At the DFT-LDA level, NbTaZr (space group #8) shows a D(E) averaged from about 0.4 eV below to about 0.4 eV above EF of 1.372 states/eV per atom.
According to rVV10, Sn2ZrS2Se4 (space group #12) has a ΔHf of -0.66 eV per atom.
At the DFT (PBEsol) level, NbWO5 (space group C2/c) shows a ΔHf of -2.35 eV per atom.
At the MS1 level, an Al2Ta3C(001) slab (space group #213) (3.5 Å film) (remark: doubtful: it includes the strain energy of another functional's geometry) shows a specific surface energy of 2.93 J m-2.
According to DFT (PBEsol), a substitutional Bi impurity at the Se site in B3 MgSe (1 in 27) has a M_tot per cell of 1 Bohr magnetons and a maximum local spin moment of 0.305 Bohr magnetons.
According to HSE06 hybrid DFT, an Al3ZnNi4(110) slab (space group #123) (8.1 Å film) has a D(E) averaged from about 0.2 eV below to about 0.2 eV above EF of 0.390 states/eV per atom.
At the AM05 level, In3Sc5N8 (space group #47) shows a computed widest DOS gap near the Fermi level EF of 0.745 eV and a computed HOMO-LUMO energy gap ΔEHL of 0.745 eV.
According to HSE06 hybrid DFT, a substitutional Hf impurity at the Y site in YLaO2 (space group #166) (1 in 7) has a computed HOMO-LUMO energy gap ΔEHL of 0.000 eV.